Computed values

According to G₀W₀@r²SCAN (with r²SCAN's spin-orbit coupling added), LaBi$_2$O$_4$I (P4/mmm, tetragonal) has a theoretical direct bandgap E$_g$,dir (G0W0 with SOC) of 2.38 eV and a theoretical difference between the direct and fundamental band gaps (G0W0+SOC) of 0.34 eV.
According to r²SCAN+D4, LaI2F (P63/mmc) has a ΔE$_f$ of -2.7 eV per atom.